the reaction RuO4(g) + 8 N2H4(g) → Ru(s) + 8 NHNH(g) + 4 H2(g) + 4 H2O(g) by CCSD(T) with measured sublimation enthalpies -> heat of reaction at 298 K (ΔH) 0.51 eV
reaction 3 MoO2I2(g) + SiH(CH3)3(g) → Mo(s) + 2 MoOI3(g) + SiO(g) + 3 CO(g) + 5 H2(g) by CCSD(T) with measured sublimation enthalpies -> heat of reaction at 298 K (ΔH) 6.11 eV
the reaction 1/2 [RhCl(PF3)2]2(g) + 1/2 SiH4(g) → Rh(s) + 2 PF3(g) + 1/2 SiCl2(g) + H2(g) by CCSD(T) with measured sublimation enthalpies -> heat of reaction at 298 K (ΔH) 0.91 eV